Simulation summary

AlO_ads on molybdenum (321) was studied in optB88-vdW//rev-vdW-DF2 (remark: the same calculation in rev-vdW-DF2 missed its lab check), where its E_form (ref. Al(s), H2O(g), H2(g)) equals -3.37 eV.